Computed values

Hf4GePN2 (space group #187), (11-20) surface, 8.2-Å-thick slab / r2SCAN+SOC / mean density of states in a window of roughly ±0.2 eV centred on EF: 0.458 states/eV per atom
V11Co (space group Immm), (001) surface, 12.3 Å film / DFT-r2SCAN / mean density of states in a window of roughly ±0.2 eV centred on EF: 1.228 states/eV per atom
ScZr4In (space group #65), (010) surface, 21.2-Å-thick slab / WC / mean density of states in a window of roughly ±0.2 eV centred on EF: 1.415 states/eV per atom
Sr2Sn2Bi, (110) film, about 9 Å thick (on the ordered crystal's own axes), with Cd for the outermost Sn / DFT-HSE06 (remark: doubtful) / mean density of states in a window of roughly ±0.2 eV centred on EF: 0.478 states/eV per atom
Hf3ZrC2N2 (space group #12), (010) surface, 6.5-Å-thick slab / r2SCAN+SOC / mean density of states in a window of roughly ±0.2 eV centred on EF: 0.545 states/eV per atom
Rb2NbCl6 (space group #225) / WC / mean density of states in a window of roughly ±0.2 eV centred on EF: 1.137 states/eV per atom
HfTiSiGe (space group #11), (010) surface, 7.4-Å-thick slab / DFT-PBEsol / mean density of states in a window of roughly ±0.2 eV centred on EF: 0.655 states/eV per atom
Mg2Ga (space group R32) / DFT-r2SCAN / mean density of states in a window of roughly ±0.2 eV centred on EF: 0.331 states/eV per atom
Ir5Pt (space group P4/mmm), (101) surface, 10.6 Å film / DFT-r2SCAN / mean density of states in a window of roughly ±0.2 eV centred on EF: 1.047 states/eV per atom
Ti3InN (space group #12), (100) surface, 8.9-Å-thick slab / WC / mean density of states in a window of roughly ±0.2 eV centred on EF: 0.964 states/eV per atom
PtAu (space group P4/nmm), (110) surface, 7.9 Å film / DFT-r2SCAN / mean density of states in a window of roughly ±0.2 eV centred on EF: 0.773 states/eV per atom
AmP (space group Fm-3m) / DFT-HSE06 (remark: doubtful: the run may have ended in a false, metastable or unconverged electronic or spin state) / mean density of states in a window of roughly ±0.2 eV centred on EF: 0.752 states/eV per atom / spin polarisation in the vicinity of the Fermi level: 96.95 %
ZrNiAuAl (space group #164) / DFT-PBEsol / mean density of states in a window of roughly ±0.2 eV centred on EF: 0.496 states/eV per atom / arithmetic mean of the Voigt and Reuss shear moduli: 69.29 GPa / polycrystalline Young's modulus (Hill): 181.2 GPa / elastic modulus C11: 259.6 GPa / elastic modulus C12: 115.9 GPa / elastic modulus C13: 100.0 GPa
L21 ScNi2Al / optB86b-vdW / mean density of states in a window of roughly ±0.2 eV centred on EF: 0.584 states/eV per atom / mean Fermi velocity ⟨vF⟩: 4.917 10⁵ m/s
Ta4WCr (space group #123), (110) surface, 9.0-Å-thick slab / DFT-r2SCAN / mean density of states in a window of roughly ±0.2 eV centred on EF: 0.927 states/eV per atom
HfNbCS (space group #187), (11-20) surface, 5.0-Å-thick slab / DFT-PBEsol / mean density of states in a window of roughly ±0.2 eV centred on EF: 0.490 states/eV per atom